Within r2SCAN+rVV10, 2-atom Co cluster on α-SiO2(101) (cristobalite) with a surface F density of 4.9 nm⁻² (most stable cluster geometry obtained, surface reaction not included) (remark: this method missed its lab check; the flat form isn't level) is found to have a −E_form per atom of the adsorbed cluster, relative to isolated adatoms (positive = stable) of 1.16 eV, an adatom detachment energy (one atom, final state an isolated adatom) of 2.32 eV and an Eb/n relative to isolated gas-phase atoms (positive = bound) of 1.44 eV. the Mo(NH)I2 adsorbate on the mixed molybdenum/nitrogen termination of beta-Mo2N(001) was studied in rev-vdW-DF2 (remark: the program warned about an electronic state; some starts fell apart, so it may be short-lived), where its shortest Mo(adsorbate)–Mo(surface) bond length equals 2.29 angstrom, its minimum bond length from adsorbed-species iodine to surface molybdenum equals 2.80 angstrom, its minimum bond length from adsorbed-species nitrogen to surface molybdenum equals 2.06 angstrom, its length of the longest Mo-I bond within the adsorbed species equals 3.06 angstrom, its intra-adsorbate Mo–N bond length equals 1.90 angstrom and its intra-adsorbate N–H bond length equals 1.03 angstrom. Antisite Ca on the Si sublattice in CaSi (space group Cmcm) was studied in RPBE + dilute-defect thermodynamics (remark: not checked against measurements), where its effective energy of formation of the defect at low temperature, stoichiometric crystal equals 3.22 eV. Within rev-vdW-DF2//r2SCAN+rVV10, the reaction O-H* + Hf(NMe2)4 → O-Hf(NMe2)3* + HNMe2 (Hf(NMe2)4 = tetrakis(dimethylamido)hafnium) on a-MoO3 with 4.1 OH/nm² (Mo native oxide model) (supercell area of 1.46 nm²) (remark: not checked against measurements; a structure isn't fully relaxed; its electronic state is in doubt; one patch of a glass that a learned potential made; the path was followed in a higher electronic state) is found to have a reaction energy to the adsorbed products, relative to the separated reactants of -2.82 eV and a reaction energy for desorption of the gaseous product of 1.23 eV. Within optB88-vdW//rev-vdW-DF2, CH3OH* → CH2OH* + H* on the Si-terminated NbSi2(10-12) surface (remark: the same calculation in rev-vdW-DF2 missed its lab check) is found to have an Ea from the adsorbed reactant of 1.32 eV and an apparent activation barrier, referenced to the gas-phase reactant of 0.70 eV. Within HSE06 on r2SCAN geometries, an O atom (bonded to 3 In and 1 Ga; 3.89 Å from the defect) at an O vacancy holding one H (charge +1; as H on metal; the missing O was bonded to 1 In and 3 Ga; nearest metals Ga at 1.8 Å, In at 2.0 Å, Ga at 2.5 Å, Ga at 2.7 Å and Ga at 3.0 Å) in amorphous In-Ga mixed oxide with a molar In-to-Ga ratio of 1:1 (remark: such values missed their lab check; a learned potential made the glass) is found to have a ¹⁷O C_Q of 3.23 MHz. Within rev-vdW-DF2, Al(N(CH3)3) adsorbed on Co(0001) is found to have a net Bader charge of the adsorbate of 1.45 e, a work-function difference between the surface with and without the adsorbate, one adsorbate per 0.85 nm² of -2.63 eV and a highest adsorbate normal-mode frequency (harmonic approximation) of 3036 1/cm. Within r2SCAN+rVV10, 3-atom Cu cluster on the clean buckled-dimer Si(100)-p(2×2) surface (unreacted adsorbed state) (remark: this method missed its lab check; may include a change of the surface itself; an atom lies within the surface) is found to have an energy of the heaped or upright form less the flat-lying form of 0.38 eV. a shorted capacitor of wurtzite GaN (0001) between O-ended IrO2(101) electrodes (8 cation planes thick, rutile IrO2 strained to fit the film, single domain) was studied in r2SCAN+rVV10 (remark: not checked against measurements; the electrode is strained by up to 5.6%; an interface reacted), where its zero-field out-of-plane polarisation of the structure at the film centre, referenced to the layered hexagonal structure equals 135.2 μC/cm², its dielectric displacement at the film centre equals 137.1 μC/cm² and its relative change in out-of-plane lattice spacing from bulk to film center at the same in-plane lattice equals -0.2 %. the precursor complex in the gas-phase ligand metathesis of TaF5 with SiH(CH3)3 giving TaHF4 and SiF(CH3)3 (2S+1 = 1) was studied in r2SCAN-D4//ωB97X-D3(BJ) (remark: not checked against measurements), where its ΔH(298 K) relative to separated reactants equals -44.7 kJ/mol. Within r2SCAN+rVV10, the reaction EtOH → OEt* + H* (by O-H scission; EtOH = ethanol) on amorphous Ta2O5 film surface with an areal OH density of 4.7/nm² (supercell area of 1.27 nm²) (remark: this method missed its lab check on barriers; a lower path may exist; one patch of a glass that a learned potential made; the slab has a lower form) is found to have a transition-state energy relative to the adsorbed state of 0.74 eV and an ETS − E(separated reactants) of -0.46 eV. Within r2SCAN-D4//ωB97X-D3(BJ), the gas-phase EI fragmentation ReO2F + e⁻ → [ReO2]⁺ + F + 2e⁻ (remark: not checked against measurements; a ground state's spin is unsure) is found to have an Eth (thermochemical, 0 K) of 15.24 eV. H2 adsorbed on hydroxylated monoclinic ZrO2(-111), with 4.5 bridging OH per nm², carrying the product of Mo(CO)6 → Mo(CO)5* + CO (supercell area 1.33 nm², p_gas = 10 Pa) was studied in transition-state theory on ωB97M-V//r2SCAN+rVV10 (remark: not checked against measurements), where its log10 θ_mol,eq (fractional, non-reactive) at 250 °C equals -7.7. The band of the antisymmetric C-H stretch of CH3 bonded to Si (2 modes per cell) at the reacting site after the step SiH3CH3(g) → SiH2CH3* + H* (at two bonded surface atoms (bare Ge and bare Ge)) on otherwise H-passivated (110) surface of Ge (simulation cell of 1.4 nm²) was studied in rev-vdW-DF2 (remark: the product may have lower forms), where its ω_harm (intensity-weighted mean) equals 3018 1/cm. Cr at an interstitial site in zincblende BP (uncharged) was studied in HSE06 (remark: from a small supercell, whose images affect the defect strongly), where its distance between Cr and its 4 nearest B neighbours equals 2.02 angstrom, its k_stretch(Cr–B) for the 4 nearest B atoms equals 5.8 eV/Å², its distance between Cr and its 6 nearest P neighbours equals 2.35 angstrom and its k_stretch(Cr–P) for the 6 nearest P atoms equals 7.7 eV/Å². gaseous InCl2(NEt2)⁻ (doublet, anion of: dichloro(diethylamido)indium) was studied in ωB97X-D3(BJ), where its zero-point energy correction equals 3.806 eV. gas-phase negative ion formation via e⁻ + GeH2(NH2)2 → GeH(NH2)2 + H⁻ was studied in r2SCAN-D4//ωB97X-D3(BJ) (remark: not checked against measurements), where its Eth (thermochemical, 0 K) equals 2.58 eV. Within RPBE + Boltzmann transport, YAu2Si2 (space group I4/mmm) (remark: the same calculation in r2SCAN missed its lab check) is found to have a phonon-limited electrical resistivity along a at 373 K of 25.3 uOhm cm, a ρph along the c axis at 373 K of 22.9 uOhm cm and a ρph,avg at 373 K (average over directions) of 24.5 uOhm cm. Within HSE06, a substitutional Cr impurity at the Ga site in α-GaN (charge +1, spin 1, about C3v symmetry, nucleus: Ga with 4 N at 1.93 to 1.99 Å, 3.2 Å from the atom with the most spin, mean of 6 alike) is found to have a nuclear quadrupole coupling constant (NQCC) of gallium-69 of 15.0 MHz, an asymmetry parameter of the electric-field-gradient (EFG) tensor of 0.17, a site spin magnetisation (Voronoi-cell integration) of 0.007 electrons, a net s-electron spin within the atom's projector augmented-wave sphere of 0.003 electrons and a p-orbital spin population in the atom's PAW sphere of 0.005 electrons. Within ωB97M-V/SMD//B3LYP-D4, TS2 (GeH3-SnH3 + HF, Ge–Sn cleavage, GeSn cluster model, aq.) (3 further explicit waters, etchant at 1 mol/L, direct path with no adduct; at this point: 2 H transfers) is found to have a WBI(Ge–Sn_leaving) of 0.07, an IAO partial charge of the central Ge of 0.82 e and a leaving Sn atom charge (IAO) of 0.18 e. oxygen vacancy near the a-Al2O3/a-InGa3Zn2O8 interface (4.0 Å deep in the a-Al2O3 layer measured from interface 2, bonded to 3 Al) was studied in HISS (remark: one site in one model; a metastable level in HSE06; the same calculation in HSE06 missed its lab check), where its Fermi level above the amorphous InGa3Zn2O8 VBM at which charge states +1 and 0 have equal formation energy equals 3.47 eV. TaN (space group P-6m2) (WC structure, uniaxial tensile stress along [2-1-10] superimposed on a constant 2 GPa hydrostatic tension, stress and strain measured from the hydrostatically prestressed state) was studied in r2SCAN, where its lateral strain in the [0001] direction at 30% elongation equals -3.0 %. Within B2GP-PLYP-D3(BJ)//ωB97X-D3(BJ), ion-pair production in the gas phase (e + CoOBr → CoO⁺ + Br⁻ + e) (remark: not checked against measurements) is found to have an Eth (thermochemical, 0 K) of 9.00 eV. Within LDA, a superlattice of alternating rutile TiO2 and HfO2 layers in the (001) orientation (3 and 3 cation planes in turn, stress-free, space group Amm2, the ideal rutile cell's axes a ≤ b, single domain at 0 K and fixed strain) (remark: the same calculation in r2SCAN+rVV10 missed its lab check; functionals give different space groups; the cell is polar, so this may be a frozen ferroelectric's response; undoped rutile TiO2 comes out much too soft) is found to have an orientationally averaged static dielectric constant of 223, an ε⊥(ω = 0) normal to the layers of 63.1, a static relative permittivity along the a axis of 303, a static permittivity in the b direction of 303 and a static dielectric tensor component εcc of 63.1.